1. GaSc₆Te₂ in P-62m, neutral antisite tellurium on the scandium sublattice (12-fold site), relative to the pure elements, supercell of 27 atoms: DFT (r2SCAN) (remark: doubtful: it includes the strain energy of another functional's geometry) defect formation energy 0.4 eV
2. cubic rubidium sulphide, (1 1 1) surface plane, 13.6 Å thick film: HSE06@PBE theoretical smallest direct gap 2.843 eV